DFT results

When a Pt_{Mg} center in magnesium metasilicate ilmenite (substituted fraction x = 1/8) is calculated with GGA-PBEsol, the substitution energy E_sub is 8.14 eV.
We ran HSE on Si substituting for Ga (site 1 of 2) in InGaAlP3 (Pm) (1 in 4) (remark: doubtful: it includes the strain energy of another functional's geometry) and found that its substitution energy E_sub is 1.79 eV.
When an O_{N} center (site 2 of 2) in Nb8CN3 (P-3m1) (substituted fraction x = 1/12) is calculated with MACE-MPA-0 (machine-learned potential), the substitution energy E_sub is -0.04 eV.
When Ni substituting for Si in Hf5Si3 (P63/mcm) (1 in 12) is calculated with GGA-PBEsol, the substitution energy E_sub is 1.65 eV.